First-principles data

Compound & Case & Method & Remark & Isotropic part of the ¹¹⁵In hyperfine tensor [MHz] & Smallest-magnitude principal value of the ¹¹⁵In hyperfine tensor [MHz] & A$_{mid}$(¹¹⁵In) (hyperfine principal value of intermediate magnitude) [MHz] & Principal value of A(¹¹⁵In) with the largest magnitude [MHz] \\
\hline
amorphous InZnO_x (In/Zn = 1/3) & In atom (neighbours O at 2.07, 2.10, 2.13, 2.19 and 2.27 Å; nearest metal Zn at 2.98 Å; 4.03 Å from the defect) at an O vacancy (charge +1; the missing O was bonded to 2 In and 2 Zn; nearest metals Zn at 1.8 Å, In at 2.1 Å, Zn at 2.2 Å, In at 2.9 Å and Zn at 3.0 Å) & LAK on r²SCAN geometries & not checked against measurements; a learned potential made the glass; it may ionize in a larger cell; the isotropic part lacks core polarization; this form is never the stable one in HSE06 & 40.9 & 39.2 & 39.6 & 43.9 \\
a-In–Ga–Zn–O with cation ratio In:Ga:Zn = 1:3:2 & In atom (neighbours O at 2.13, 2.16, 2.17 and 2.17 Å; nearest metal Ga at 3.03 Å; 2.0 Å from the defect) with the most spin in its sphere at an O vacancy (charge +1; the missing O was bonded to 2 In and 2 Zn; nearest metals In at 2.0 Å, Zn at 2.1 Å, Zn at 2.3 Å, In at 2.8 Å and Zn at 3.2 Å) & r²SCAN & not checked against measurements; a learned potential made the glass; this method's Ga and In couplings were 30 to 70% too small in two measured radicals; the isotropic part lacks core polarization; this form is never the stable one in HSE06 & 3622 & 3548 & 3549 & 3768 \\
amorphous InGaZnO4 of low density (5.24 g/cm³) & In atom (neighbours O at 2.03, 2.17, 2.25 and 2.33 Å; nearest metal In at 2.99 Å; 2.25 Å from the defect) with the most spin in its sphere at an O vacancy holding one H (charge 0; as H on metal; the missing O was bonded to 2 In and 2 Zn; nearest metals In at 1.8 Å, In at 2.2 Å, Zn at 2.3 Å, Zn at 2.5 Å and Ga at 4.0 Å) & HSE06 on r²SCAN geometries & not checked against measurements; a learned potential made the glass; this method's Ga and In couplings were 30 to 70% too small in two measured radicals; the isotropic part lacks core polarization; this form is never the stable one in HSE06 & 4320 & 4242 & 4249 & 4468 \\
amorphous In-Ga-Zn oxide (In:Ga:Zn = 2:1:1) & In atom (neighbours O at 2.11, 2.14, 2.17, 2.23, 2.24 and 2.33 Å; nearest metal Ga at 3.21 Å; 4.48 Å from the defect) at an O vacancy (charge +1; the missing O was bonded to 3 In and 1 Ga; nearest metals In at 1.9 Å, Ga at 2.2 Å, In at 2.7 Å, In at 3.4 Å and In at 3.6 Å) & HSE06 on r²SCAN geometries & not checked against measurements; a learned potential made the glass; this method's Ga and In couplings were 30 to 70% too small in two measured radicals; the isotropic part lacks core polarization; this form is never the stable one in HSE06 & 38.1 & 36.5 & 36.8 & 40.9 \\
a-In–Ga–Zn–O with cation ratio In:Ga:Zn = 1:2:1 & In atom (neighbours O at 2.10, 2.16, 2.21, 2.22, 2.25 and 2.34 Å; nearest metal Zn at 2.92 Å; 2.89 Å from the defect) at interstitial H (charge 0; as H on metal; nearest metals Zn at 1.7 Å, Ga at 2.5 Å, Ga at 2.8 Å, Ga at 2.9 Å and In at 2.9 Å) & HSE06 on r²SCAN geometries & a learned potential made the glass; this method's Ga and In couplings were 30 to 70% too small in two measured radicals; the isotropic part lacks core polarization; this form is never the stable one in HSE06 & -28.7 & -27.4 & -28.4 & -30.2 \\
a-In–Ga–Zn–O with cation ratio In:Ga:Zn = 3:2:1 & In atom (neighbours O at 2.07, 2.09, 2.14, 2.14 and 2.23 Å; nearest metal Ga at 3.11 Å; 4.77 Å from the defect) at an O vacancy (charge +1; the missing O was bonded to 1 In, 1 Ga and 2 Zn; nearest metals Ga at 1.9 Å, Zn at 2.2 Å, Zn at 2.2 Å, In at 2.4 Å and In at 3.5 Å) & r²SCAN & not checked against measurements; a learned potential made the glass; it may ionize in a larger cell; this method's Ga and In couplings were 30 to 70% too small in two measured radicals; the isotropic part lacks core polarization; this form is never the stable one in HSE06 & 103 & 99.0 & 100 & 111 \\
a-In–Ga–Zn–O with cation ratio In:Ga:Zn = 1:4:1 & In atom (neighbours O at 2.06, 2.07, 2.13, 2.18 and 2.21 Å; nearest metal Ga at 3.08 Å; 4.65 Å from the defect) at an O vacancy (charge +1; the missing O was bonded to 1 In and 3 Ga; nearest metals Ga at 1.8 Å, Ga at 2.1 Å, Ga at 2.5 Å, In at 2.5 Å and Ga at 3.2 Å) & LAK on r²SCAN geometries & not checked against measurements; a learned potential made the glass; the isotropic part lacks core polarization; this form is never the stable one in HSE06 & 84.0 & 82.0 & 82.0 & 87.0 \\
amorphous InGaO_x (In/Ga = 2/1) & In atom (neighbours O at 2.08, 2.12, 2.17, 2.21 and 2.42 Å; nearest metal In at 3.18 Å; 2.01 Å from the defect) at an O vacancy (charge +1; the missing O was bonded to 2 In and 1 Ga; nearest metals Ga at 1.9 Å, In at 2.0 Å, In at 2.7 Å, In at 3.3 Å and In at 3.5 Å) & HSE06 on r²SCAN geometries & not checked against measurements; a learned potential made the glass; it may ionize in a larger cell; this method's Ga and In couplings were 30 to 70% too small in two measured radicals; the isotropic part lacks core polarization; this form is never the stable one in HSE06 & 1082 & 1038 & 1040 & 1169 \\
a-In–Ga–Zn–O with cation ratio In:Ga:Zn = 3:1:1 & In atom (neighbours O at 2.10, 2.11, 2.28 and 2.29 Å; nearest metal Ga at 3.21 Å; 2.12 Å from the defect) with the most spin in its sphere at an O vacancy (charge +1; the missing O was bonded to 4 In; nearest metals In at 2.1 Å, In at 2.2 Å, In at 2.6 Å, In at 2.6 Å and In at 3.7 Å) & HSE06 on r²SCAN geometries & not checked against measurements; a learned potential made the glass; it may ionize in a larger cell; this method's Ga and In couplings were 30 to 70% too small in two measured radicals; the isotropic part lacks core polarization; this form is never the stable one in HSE06 & 2447 & 2391 & 2396 & 2552 \\
amorphous In-Ga-Zn oxide (In:Ga:Zn = 2:1:2) & In atom (neighbours O at 2.09, 2.11, 2.13, 2.16 and 2.19 Å; nearest metal Zn at 3.03 Å; 4.77 Å from the defect) at an O vacancy (charge +1; the missing O was bonded to 2 Ga and 1 Zn; nearest metals Ga at 1.7 Å, Zn at 2.0 Å, Ga at 2.3 Å, Zn at 3.0 Å and In at 3.1 Å) & HSE06 on r²SCAN geometries & not checked against measurements; a learned potential made the glass; it may ionize in a larger cell; this method's Ga and In couplings were 30 to 70% too small in two measured radicals; the isotropic part lacks core polarization; this form is never the stable one in HSE06 & 195 & 191 & 191 & 204 \\
amorphous InGaO_x (In/Ga = 1/2) & In atom (neighbours O at 2.12, 2.16, 2.17, 2.20, 2.21 and 2.23 Å; nearest metal Ga at 2.91 Å; 4.23 Å from the defect) at an O vacancy (charge +1; the missing O was bonded to 1 In and 2 Ga; nearest metals Ga at 1.8 Å, Ga at 2.0 Å, In at 2.3 Å, In at 3.3 Å and Ga at 3.5 Å) & HSE06 on r²SCAN geometries & not checked against measurements; a learned potential made the glass; it may ionize in a larger cell; this method's Ga and In couplings were 30 to 70% too small in two measured radicals; the isotropic part lacks core polarization; this form is never the stable one in HSE06 & 136 & 134 & 134 & 140 \\
amorphous In-Zn oxide (In:Zn = 1:1) & In atom (neighbours O at 2.16, 2.19, 2.22, 2.22, 2.25 and 2.31 Å; nearest metal Zn at 3.33 Å; 5.82 Å from the defect) at an O vacancy (charge +1; the missing O was bonded to 4 In; nearest metals In at 1.9 Å, In at 2.2 Å, In at 2.7 Å, In at 2.7 Å and Zn at 3.1 Å) & HSE06 on r²SCAN geometries & not checked against measurements; a learned potential made the glass; it may ionize in a larger cell; this method's Ga and In couplings were 30 to 70% too small in two measured radicals; the isotropic part lacks core polarization; this form is never the stable one in HSE06 & 97.0 & 95.0 & 96.0 & 100 \\
a-In–Ga–Zn–O with cation ratio In:Ga:Zn = 4:2:3 & In atom (neighbours O at 2.05, 2.09, 2.12, 2.21 and 2.36 Å; nearest metal Ga at 3.34 Å; 2.26 Å from the defect) at an O vacancy (charge +1; the missing O was bonded to 3 In; nearest metals In at 1.9 Å, In at 2.2 Å, In at 2.3 Å, Ga at 3.0 Å and Zn at 3.1 Å) & HSE06 on r²SCAN geometries & not checked against measurements; a learned potential made the glass; it may ionize in a larger cell; this method's Ga and In couplings were 30 to 70% too small in two measured radicals; the isotropic part lacks core polarization; this form is never the stable one in HSE06 & 343 & 327 & 329 & 374 \\